First-principles data

Y₂PtTe [R3m] / PBEsol / directionally averaged resistivity–mean free path product 49.55 10⁻¹⁶ Ω m² / resistivity–mean free path product in the basal plane 45.74 10⁻¹⁶ Ω m² / out-of-plane (c-axis) ρλ product 59.45 10⁻¹⁶ Ω m² / Voigt-Reuss-Hill Poisson ratio ν_VRH 0.303 / longitudinal wave velocity of the polycrystalline aggregate 3.872 km/s / speed of sound (shear waves, polycrystal) 2.059 km/s
Pd2Si [P4/nmm] / PBEsol / directionally averaged resistivity–mean free path product 29.68 10⁻¹⁶ Ω m² / resistivity–mean free path product in the basal plane 27.09 10⁻¹⁶ Ω m² / out-of-plane (c-axis) ρλ product 36.71 10⁻¹⁶ Ω m² / total-energy difference E − E_P-62m 74.59 meV atom⁻¹ / Voigt-Reuss-Hill Poisson ratio ν_VRH 0.358 / longitudinal wave velocity of the polycrystalline aggregate 5.379 km/s
WRuN2 [P3m1] / PBEsol / directionally averaged resistivity–mean free path product 9.689 10⁻¹⁶ Ω m² / resistivity–mean free path product in the basal plane 9.910 10⁻¹⁶ Ω m² / out-of-plane (c-axis) ρλ product 9.277 10⁻¹⁶ Ω m² / Voigt-Reuss-Hill Poisson ratio ν_VRH 0.367 / longitudinal wave velocity of the polycrystalline aggregate 5.909 km/s / speed of sound (shear waves, polycrystal) 2.712 km/s
HfZrCu [I4mm] / PBEsol / directionally averaged resistivity–mean free path product 15.87 10⁻¹⁶ Ω m² / resistivity–mean free path product in the basal plane 14.16 10⁻¹⁶ Ω m² / out-of-plane (c-axis) ρλ product 20.92 10⁻¹⁶ Ω m² / Voigt-Reuss-Hill Poisson ratio ν_VRH 0.307 / longitudinal wave velocity of the polycrystalline aggregate 4.448 km/s / speed of sound (shear waves, polycrystal) 2.348 km/s
RuPt₂Zn [P4/mmm] / PBEsol / directionally averaged resistivity–mean free path product 7.376 10⁻¹⁶ Ω m² / resistivity–mean free path product in the basal plane 7.811 10⁻¹⁶ Ω m² / out-of-plane (c-axis) ρλ product 6.638 10⁻¹⁶ Ω m² / Voigt-Reuss-Hill Poisson ratio ν_VRH 0.348
LaRuAs₂ [R-3m] / PBEsol / directionally averaged resistivity–mean free path product 15.16 10⁻¹⁶ Ω m² / resistivity–mean free path product in the basal plane 14.72 10⁻¹⁶ Ω m² / out-of-plane (c-axis) ρλ product 16.14 10⁻¹⁶ Ω m² / Voigt-Reuss-Hill Poisson ratio ν_VRH 0.292 / longitudinal wave velocity of the polycrystalline aggregate 4.895 km/s / speed of sound (shear waves, polycrystal) 2.654 km/s
Ta2MoLi [P4/mmm] / PBEsol / directionally averaged resistivity–mean free path product 8.429 10⁻¹⁶ Ω m² / resistivity–mean free path product in the basal plane 7.982 10⁻¹⁶ Ω m² / out-of-plane (c-axis) ρλ product 9.489 10⁻¹⁶ Ω m² / Voigt-Reuss-Hill Poisson ratio ν_VRH 0.314 / longitudinal wave velocity of the polycrystalline aggregate 4.375 km/s / speed of sound (shear waves, polycrystal) 2.278 km/s
PdAuCu [I4mm] / PBEsol / directionally averaged resistivity–mean free path product 9.610 10⁻¹⁶ Ω m² / resistivity–mean free path product in the basal plane 9.013 10⁻¹⁶ Ω m² / out-of-plane (c-axis) ρλ product 11.08 10⁻¹⁶ Ω m² / Voigt-Reuss-Hill Poisson ratio ν_VRH 0.390 / longitudinal wave velocity of the polycrystalline aggregate 4.122 km/s / speed of sound (shear waves, polycrystal) 1.753 km/s
CaAlYZn [P4mm] / PBEsol / directionally averaged resistivity–mean free path product 19.25 10⁻¹⁶ Ω m² / resistivity–mean free path product in the basal plane 18.61 10⁻¹⁶ Ω m² / out-of-plane (c-axis) ρλ product 20.64 10⁻¹⁶ Ω m² / Voigt-Reuss-Hill Poisson ratio ν_VRH 0.239 / longitudinal wave velocity of the polycrystalline aggregate 4.829 km/s / speed of sound (shear waves, polycrystal) 2.827 km/s
Au2AgSi [R-3m] / PBEsol / directionally averaged resistivity–mean free path product 9.985 10⁻¹⁶ Ω m² / resistivity–mean free path product in the basal plane 9.689 10⁻¹⁶ Ω m² / out-of-plane (c-axis) ρλ product 10.64 10⁻¹⁶ Ω m² / Voigt-Reuss-Hill Poisson ratio ν_VRH 0.417 / longitudinal wave velocity of the polycrystalline aggregate 3.457 km/s / speed of sound (shear waves, polycrystal) 1.305 km/s
Pt₃IrSi₂ [P-4m2] / PBEsol / directionally averaged resistivity–mean free path product 16.77 10⁻¹⁶ Ω m² / resistivity–mean free path product in the basal plane 16.67 10⁻¹⁶ Ω m² / out-of-plane (c-axis) ρλ product 16.99 10⁻¹⁶ Ω m² / Voigt-Reuss-Hill Poisson ratio ν_VRH 0.329 / longitudinal wave velocity of the polycrystalline aggregate 4.932 km/s / speed of sound (shear waves, polycrystal) 2.491 km/s
ZrCdCu [P-6m2] / PBEsol / directionally averaged resistivity–mean free path product 13.05 10⁻¹⁶ Ω m² / resistivity–mean free path product in the basal plane 33.03 10⁻¹⁶ Ω m² / out-of-plane (c-axis) ρλ product 5.906 10⁻¹⁶ Ω m² / Voigt-Reuss-Hill Poisson ratio ν_VRH 0.323 / longitudinal wave velocity of the polycrystalline aggregate 4.510 km/s / speed of sound (shear waves, polycrystal) 2.304 km/s
YAgAs [P-6m2] / PBEsol / directionally averaged resistivity–mean free path product 15.03 10⁻¹⁶ Ω m² / resistivity–mean free path product in the basal plane 15.46 10⁻¹⁶ Ω m² / out-of-plane (c-axis) ρλ product 14.25 10⁻¹⁶ Ω m² / Voigt-Reuss-Hill Poisson ratio ν_VRH 0.312 / longitudinal wave velocity of the polycrystalline aggregate 4.462 km/s / speed of sound (shear waves, polycrystal) 2.330 km/s
MgPd₂Ag [P4/mmm] / PBEsol / directionally averaged resistivity–mean free path product 15.79 10⁻¹⁶ Ω m² / resistivity–mean free path product in the basal plane 15.00 10⁻¹⁶ Ω m² / out-of-plane (c-axis) ρλ product 17.66 10⁻¹⁶ Ω m² / Voigt-Reuss-Hill Poisson ratio ν_VRH 0.384
Zr₂AuZn [P4mm] / PBEsol / directionally averaged resistivity–mean free path product 17.86 10⁻¹⁶ Ω m² / resistivity–mean free path product in the basal plane 14.02 10⁻¹⁶ Ω m² / out-of-plane (c-axis) ρλ product 39.48 10⁻¹⁶ Ω m² / Voigt-Reuss-Hill Poisson ratio ν_VRH 0.349 / longitudinal wave velocity of the polycrystalline aggregate 4.343 km/s / speed of sound (shear waves, polycrystal) 2.092 km/s
CoIn₂ [P4/mmm] / PBEsol / directionally averaged resistivity–mean free path product 10.57 10⁻¹⁶ Ω m² / resistivity–mean free path product in the basal plane 8.649 10⁻¹⁶ Ω m² / out-of-plane (c-axis) ρλ product 19.05 10⁻¹⁶ Ω m² / Voigt-Reuss-Hill Poisson ratio ν_VRH 0.281 / longitudinal wave velocity of the polycrystalline aggregate 4.536 km/s / speed of sound (shear waves, polycrystal) 2.504 km/s
TiAu₂Cu [P4mm] / PBEsol / directionally averaged resistivity–mean free path product 14.50 10⁻¹⁶ Ω m² / resistivity–mean free path product in the basal plane 14.34 10⁻¹⁶ Ω m² / out-of-plane (c-axis) ρλ product 14.84 10⁻¹⁶ Ω m²
Sr₂MgAu [R3m] / PBEsol / directionally averaged resistivity–mean free path product 19.34 10⁻¹⁶ Ω m² / resistivity–mean free path product in the basal plane 18.34 10⁻¹⁶ Ω m² / out-of-plane (c-axis) ρλ product 21.73 10⁻¹⁶ Ω m² / Voigt-Reuss-Hill Poisson ratio ν_VRH 0.349 / longitudinal wave velocity of the polycrystalline aggregate 2.569 km/s / speed of sound (shear waves, polycrystal) 1.237 km/s
In₂TeSe [P4mm] / PBEsol / directionally averaged resistivity–mean free path product 13.42 10⁻¹⁶ Ω m² / resistivity–mean free path product in the basal plane 12.03 10⁻¹⁶ Ω m² / out-of-plane (c-axis) ρλ product 17.41 10⁻¹⁶ Ω m² / Voigt-Reuss-Hill Poisson ratio ν_VRH 0.343 / longitudinal wave velocity of the polycrystalline aggregate 3.079 km/s / speed of sound (shear waves, polycrystal) 1.506 km/s
ScCd₂ [P6/mmm] / PBEsol / directionally averaged resistivity–mean free path product 10.24 10⁻¹⁶ Ω m² / resistivity–mean free path product in the basal plane 13.87 10⁻¹⁶ Ω m² / out-of-plane (c-axis) ρλ product 6.718 10⁻¹⁶ Ω m² / Voigt-Reuss-Hill Poisson ratio ν_VRH 0.274 / longitudinal wave velocity of the polycrystalline aggregate 4.176 km/s / speed of sound (shear waves, polycrystal) 2.332 km/s
MgScCu [I4mm] / optPBE-vdW / directionally averaged resistivity–mean free path product 9.936 10⁻¹⁶ Ω m² / resistivity–mean free path product in the basal plane 10.18 10⁻¹⁶ Ω m² / out-of-plane (c-axis) ρλ product 9.481 10⁻¹⁶ Ω m² / Voigt-Reuss-Hill Poisson ratio ν_VRH 0.257 / longitudinal wave velocity of the polycrystalline aggregate 5.196 km/s / speed of sound (shear waves, polycrystal) 2.970 km/s